Simulation summary

freestanding HfO2 membrane with (-101) faces and 8 cation layers, derived from the monoclinic P21/c polymorph, H2O uptake: 5 per 35 Å² per face by r²SCAN+rVV10 (remark: not checked against measurements) => mean Bader charge of surface H2O species with no bonded cation neighbors 0.00 e, mean metal–ligand bond length of surface H2O species attached to 1 metal centre 2.26 Å, ⟨q_Bader⟩ of μ_1-H2O at the surface 0.00 e